DFT results

[RPBE//rev-vdW-DF2] BHOC(CH3)(CHC(CH3)(O)) adsorbate on Pt(111) (remark: the same calculation in rev-vdW-DF2 missed its lab check): formation energy (against BH3(g), H2O(g), CH4(g) and H2(g)) = 4.85 eV
[HSE06] substitutional C on the Si site near the SiO2/4H-SiC(1-100) interface, 0.3 Å into the amorphous SiO2 from interface 1, at a site bonded to 1 C + 3 O, Fermi level at the VBM of 4H-SiC, against graphite and Si (remark: one site in one model; includes a wider rearrangement of the stack; involves a charge that breaks a bond of the interface's own; not checked against measurements): formation energy (charge -2) = 10.87 eV
[HISS] interstitial H near the interface of pseudomorphic Ge on Si(001), 7.3 Å into the Ge from interface 1, bonded to 2 Ge when charged +1 and to 1 Ge when charged -1, Fermi level set to the Ge valence-band maximum, relative to H2 molecules (remark: one site in one model; not checked against measurements): formation energy (charge +1) = 1.68 eV, formation energy (charge -1) = 2.12 eV
[HSE06] Ga_Hf near the a-HfO2/a-InGa3Zn2O8 interface, 5.8 Å into the amorphous HfO2 from interface 2, at a site bonded to 7 O, Fermi level at the VBM of amorphous InGa3Zn2O8, against α-Ga and hcp Hf (remark: one site in one model; includes a wider rearrangement of the stack; a hybrid's energy for a metal is a doubtful reference; not checked against measurements): formation energy (charge -1) = 7.90 eV
[rev-vdW-DF2] NH2NH on Rh(211) in the presence of preadsorbed EtCp (1.7 ligands/nm²), A = 1.78 nm² (remark: this method missed its lab check on clean surfaces): formation energy (against NH3(g) and H2(g)) = 0.57 eV
[r²SCAN+rVV10//rev-vdW-DF2] adsorbed cyclic CCCHCHCH on the CoSi2(110) surface exposing both Co and Si (remark: the same calculation in rev-vdW-DF2 missed its lab check; the surface itself rearranges): formation energy (against CH4(g) and H2(g)) = 6.07 eV
[rev-vdW-DF2] NH2 adsorbed on Ru(10-15) precovered with 2.4 Me-amd per nm², 1.69 nm² cell, Me-amd: N,N'-dimethylacetamidinate (remark: this method missed its lab check on clean surfaces): formation energy (against NH3(g) and H2(g)) = -0.79 eV
[r²SCAN+rVV10//rev-vdW-DF2] SiHI2 on the Si-terminated (110) surface of Mo3Si precovered with 5.9 O/nm², A = 1.35 nm² (remark: the same calculation in rev-vdW-DF2 missed its lab check on clean surfaces; the layer rearranges into a higher form than its reference, and a lower one may exist): formation energy (against HI(g), SiH4(g) and H2(g)) = -3.12 eV